With r2SCAN+rVV10, we obtain for a freestanding Hf₀.₅Zr₀.₅O₂ membrane with (101) faces and 6 cation layers, derived from the tetragonal P42/nmc polymorph (Miller indices referred to a 3.6 × 3.6 × 5.2 Å cell, Hf and Zr alternating plane by plane, unpassivated, 1 Zn on Hf sites and 1 O vacancy per 45 Å² surface cell, dopants in the central layers) (remark: not checked against measurements; the doped film is only metastable) a mean change on doping in the bond vectors of cation layer 1, counted from the surface, mean of both faces of 0.20 Å, a mean change on doping in the bond vectors of cation layer 2, counted from the surface, mean of both faces of 0.27 Å and a mean change on doping in the bond vectors of cation layer 3, counted from the surface, mean of both faces of 0.23 Å.

Calculations on an unsupported (001) nanosheet comprising 6 cationic layers of m-ZrO₂ (P21/c) (2×1 cell, bare, doped with 1 N for O and 1 F for O per 54 Å² cell, dopants in the outermost cation layer) with r2SCAN+rVV10 (remark: not checked against measurements) yield an average change in bond vectors upon doping, cation layer 1 counted from the surface near the dopants of 0.15 Å, an average change in bond vectors upon doping, cation layer 2 counted from the surface near the dopants of 0.06 Å, an average change in bond vectors upon doping, cation layer 3 counted from the surface near the dopants of 0.02 Å, an average change in bond vectors upon doping, cation layer 4 counted from the surface near the dopants of 0.00 Å, an average change in bond vectors upon doping, cation layer 5 counted from the surface near the dopants of 0.00 Å and an average change in bond vectors upon doping, cation layer 6 counted from the surface near the dopants of 0.00 Å.